{"compound": "RhLaSi₃", "space_group": "#107", "system": "(100) facet, 8.5 Å film", "method": "rev-vdW-DF2", "work function φ [eV]": 4.19}
{"compound": "ordered In₀.₇₅Ga₀.₂₅Bi", "space_group": "#121", "system": "(001) facet, 4.9 Å film", "method": "DFT-PBEsol", "work function φ [eV]": 4.63}